Simulation summary

r2SCAN+rVV10//rev-vdW-DF2 gives Mo((CH3)3CN)2(N(CH3)2)2 adsorbed on Mo(110) precovered with 9.1 CO per nm² (cell cross-section 1.75 nm^2) (remark: the same calculation in rev-vdW-DF2 missed its lab check on clean surfaces; it binds differently on the clean surface) a change in adsorbate binding energy from the clean surface (positive = weakened, negative = strengthened) of 3.83 eV. HSE06 gives Ge on Sb's site in stibnite Sb2S3 [Pnma] (on the 4c site with 5 S neighbours at a mean 2.70 Å, with the pure elements as reservoirs) (remark: not checked against measurements) a defect formation energy at mid-gap of 0.23 eV, a defect charge state q (E_F at midgap) of -1 e, an E_form at the VBM (q = +1) of -0.30 eV and an E_form at the VBM (q = -1) of 1.15 eV. r2SCAN predicts that an excess Ni atom in non-crystalline Nb2O5 (total cell charge +2, mean over cells of the lowest-energy site) (remark: this method missed its lab check; a learned potential made the glass) has a shortest Ni–X distance (X = any atom) of 1.92 angstrom. binary-encounter-Bethe (BEB) theory on G0W0 levels//ωB97X-D3(BJ) gives gaseous NbOCl3 (name: trichlorooxoniobium) (remark: not checked against measurements) a maximum total EI cross section of 15.2 Å² and an electron energy at the peak of the ionisation cross section of 76 eV. PBEsol on HSE06 geometries gives gold incorporated on the aluminum sublattice in wurtzite aluminum nitride [#186] (charge -1, spin 1/2, about C3v symmetry, nucleus: Al with 4 N at 1.89 to 1.91 Å, 4.96 Å from the atom with the most spin) a ²⁷Al C_Q of 1.58 MHz and a net spin within the atom's Voronoi cell of 0.007 electrons. r2SCAN gives silver incorporated on the zinc sublattice adjacent to aluminum incorporated on the zinc sublattice in wurtzite zinc(II) oxide [#186] (q = 0) (remark: such values missed their lab check) an initial-state O 1s core-level binding energy shift relative to the pristine crystal for an atom 3.7 Å from the defect center of -0.57 eV. TASK on r2SCAN+rVV10 geometries predicts that 2H-MoS2:Cl (P63/mmc, 6.25% S-site substitution, [Cl] = 2.3×10²¹ cm⁻³) (layered bulk, q = 0 dopants in a periodic supercell, cell fixed at the host r2SCAN+rVV10 lattice, dopant site 3m, spin-orbit coupling not included) (remark: not checked against measurements; another form is close in energy, and other methods may prefer it; its carriers are neither clearly free nor bound) has an energy of the conduction valley at K relative to the valley between Γ and K (undoped host) of -0.072 eV. ωB97M-V//ωB97X-D3(BJ) predicts that the gas-phase dissociation Se(NH2)(NHtBu)⁺ → Se(NHtBu)⁺ + NH2 (remark: not checked against measurements; the ion is at best metastable) has an E_diss at 0 K of 2.58 eV. HSE06 ΔSCF on r2SCAN+rVV10 geometries predicts that a surface O atom (bonded to H and Si, and to Si of the adsorbate; donating an H bond to O; 0.1 Å above the adsorbate-free surface's top heavy atom) beside intact adsorbed SiCl2 on hydroxylated α-quartz SiO2(0001) (9.7 geminal OH/nm²) (adsorbate coverage of 0.70 per nm²) (remark: its lab check passed, but had no case like this) has an O 1s binding energy (referenced to the vacuum level of the adsorbate-free surface, calibrated to one measured line) of 539.14 eV and an O 1s binding energy shift relative to the substrate peak of 1.16 eV. HSE06 gives indium on the arsenic site near the HfO2/indium-terminated InAs(001) interface (8.2 Å into the InAs from interface 1, the upper cation-terminated (001) face of InAs against HfO2, at a site bonded to 4 In, Fermi level at the VBM of InAs, against tetragonal In and grey As) (remark: one site in one model; not converged with the cell's size; a hybrid's energy for a metal is a doubtful reference; not checked against measurements) an E_form(q = +2) of 2.35 eV. r2SCAN gives a vacancy of Mg in MgO [Fm-3m] (net spin 1 μB at charge -1 and 0 μB at charge -2) (remark: less sure for a partly filled level; such values missed their lab check) an effective phonon energy ħΩ in charge state -1, along the -1/-2 configuration coordinate of 60 meV, a structural relaxation energy of the q = -2 state from the atomic positions of the q = -1 state of 0.57 eV, a Huang–Rhys S of the final charge state -2 after a vertical transition at the geometry of charge state -1 of 6.8, an effective phonon energy ħΩ in charge state -2, along the -1/-2 configuration coordinate of 72 meV and an emission FWHM at 0 K for electron capture in charge state -1 of 0.53 eV. r2SCAN gives decohesion at a (111) layer of antimony atoms substituting for rhodium in Rh (metallic rhodium) [#225] (4.0 Sb atoms/nm² (1 per 4 primitive surface cells), charge-neutral supercell, cleaved between atomic layers 2.19 Å apart) (remark: not checked against measurements) a relaxed work of separation W_sep (both surfaces combined) of 3.56 J/m².